{"formula": "AlB2-type ScB₂", "sg": "#191", "case": "strontium on the scandium site, 25% Sr doping", "xc": "r2SCAN+SOC", "density of states within about 0.4 eV of the Fermi energy [states/eV per atom]": 0.305}
{"formula": "MoPd₃", "sg": "#139", "case": "(100) face, 3.8 Å slab", "xc": "r²SCAN", "calculated band gap Eg [eV]": 0.00}
{"formula": "C₂N₂H₅Cl", "sg": "#36", "case": "two-dimensional (2D) nanosheet, layer number N = 1", "xc": "HISS", "remark": "doubtful", "conduction band minimum below the vacuum level [eV]": 1.61}
{"formula": "CaCuAs", "sg": "P-6m2", "xc": "r2SCAN+D3(BJ)", "density of states within about 0.4 eV of the Fermi energy [states/eV per atom]": 0.206}
{"formula": "GeS₂", "sg": "#122", "case": "cadmium on the germanium site, sublattice concentration 1/10", "xc": "r²SCAN", "unit cell dimension a [angstrom]": 5.550, "unit-cell parameter c [angstrom]": 9.390, "average nearest-neighbor distance at the 4-coordinate dopant site [angstrom]": 2.514, "relative variation of the volume per atom [%]": 0.054}
{"formula": "Bi2IBr5", "sg": "P1", "xc": "HSE06+D3(BJ)", "enthalpy of formation [eV per atom]": -0.95}
{"formula": "PtPd2Te3Se3", "sg": "R3", "case": "sheet, 1 layer", "xc": "HSE06+BSE", "binding energy of the lowest zero-momentum exciton [eV]": 0.375}
{"formula": "AgCuCdSiTe₄", "sg": "#82", "xc": "OFR2", "remark": "doubtful: it includes the strain energy of another functional's geometry", "enthalpy of formation [eV per atom]": -0.18}
{"formula": "VMnGa", "sg": "#107", "xc": "r²SCAN", "density of states within about 0.2 eV of the Fermi energy [states/eV per atom]": 0.960, "average electron speed at the Fermi level [10⁵ m/s]": 2.383, "G_VRH [GPa]": 100.1, "Young's modulus E in the Hill approximation [GPa]": 257.0, "c11 [GPa]": 324.0, "c12 [GPa]": 149.5}
{"formula": "MgZn₂O₃", "sg": "#164", "case": "(101̄0) face, 7.8 Å slab", "xc": "HSE", "average nearest-neighbor distance [angstrom]": 1.875, "distance between the top and bottom atomic planes of the slab [angstrom]": 7.515, "smallest interatomic separation [angstrom]": 1.773}
{"formula": "BaNiGa₂", "sg": "#63", "case": "(001) face, 3.5 Å slab", "xc": "r²SCAN", "density of states within about 0.2 eV of the Fermi energy [states/eV per atom]": 0.856}
{"formula": "CoPtCu", "sg": "#99", "case": "(110) face, 3.8 Å slab", "xc": "GGA-PBEsol", "WF [eV]": 5.21}